Simulation summary

At the DFT-PBEsol level, LuAu₃As₂ in C2/m shows a mean distance from the Lu site to its 12 nearest neighbours of 3.093 Å.